Simulation summary

With DFT (PBEsol), we obtain for a (010)-oriented film of Ge9C (about 8 Å thick, with silicon in place of the outermost germanium) a workfunction of 4.67 eV.
Calculations on cubic Cd4SnGeO8 (F-43m, cubic) with HSE06 hybrid DFT yield a computed max. energy gap near EF of 2.026 eV and a computed HOMO-LUMO gap of 2.026 eV.
Calculations on a 2D sheet of triclinic CuC2NH2Br (P-1, triclinic) (number of layers: 1) with TASK yield an IP of 4.30 eV.
With HSE06 hybrid DFT, we obtain for a substitutional Au impurity at the Zn site in tetragonal intermetallic Ca2Ag5Zn2 (P4/mmm, tetragonal) (substitution level 1/8) a ΔE_sub of -0.50 eV.
Calculations on the (100) surface of ZrMnPt2 (I-4m2) (3.9 Å film) with DFT (PBEsol) yield a net magnetization of 1.14 μB/atom.
Calculations on a neutral Mg vacancy in MgLaCu2Si2 (C2/m) (24-atom cell, from the pure elements) with DFT (PBEsol) (remark: doubtful: it relaxed to a cell whose proportions differ from the given one's by over 8%) yield an E_form of 1.96 eV.
With sX-LDA, we obtain for the (001) surface of ZrF4 (P21/c) (11.5 Å film) a computed minimum direct band gap of 7.162 eV.
With DFT (PBEsol), we obtain for a substitutional Na impurity at the Y site (site 1 of 2) in cubic yttrium(III) oxide (substitution level 1/16) a net magnetic moment of the simulation cell (spin only) of 2 μ_B and a highest spin magnetic moment among all atomic sites of 0.148 μ_B.
Calculations on RbP2H3O6 (P-1) with mBEEF (remark: doubtful: it includes the strain energy of another functional's geometry) yield a ΔEf of -1.90 eV/atom.
With BEEF-vdW, we obtain for the orthorhombic intermetallic SrCa5Zn6(100) surface (Cmmm, orthorhombic) (7.8 Å thick film) an average DOS within approximately ±0.2 eV of the Fermi level of 0.941 states/eV per atom.
With GW (G0W0 from r²SCAN), we obtain for a (001)-oriented film of Sr2SbBr (roughly 10 Å in thickness, a {100} face of the cubic parent, outermost antimony substituted with bismuth) a computed band gap of 2.44 eV.
Calculations on orthorhombic intermetallic La2Au3Cu (Pmm2, orthorhombic) with r2SCAN meta-GGA yield a length of lattice vector a of 3.811 Å, a unit cell dimension b of 4.578 Å and a lattice constant c of 8.091 Å.
With r2SCAN meta-GGA, we obtain for orthorhombic intermetallic AuAg4Ga (Amm2, orthorhombic) an average DOS within approximately ±0.4 eV of the Fermi level of 0.261 states/eV per atom.
Calculations on monoclinic InBNP (Cm, monoclinic) with PET-MAD-S 1.6 (machine-learned potential) (remark: without LO-TO splitting) yield a highest Γ-point phonon frequency of 1188 cm⁻¹.
Calculations on a substitutional P impurity at the Se site in rhombohedral indium selenide In3Se (R-3m, rhombohedral) (substitution level 1/7) with HSE06 hybrid DFT yield an average DOS within approximately ±0.4 eV of the Fermi level of 0.337 states/eV per atom.
Calculations on SrAgCu (P-6m2) with r2SCAN meta-GGA yield an average DOS within approximately ±0.2 eV of the Fermi level of 0.357 states/eV per atom and a Fermi velocity averaged over the Fermi surface of 7.739 10⁵ m/s.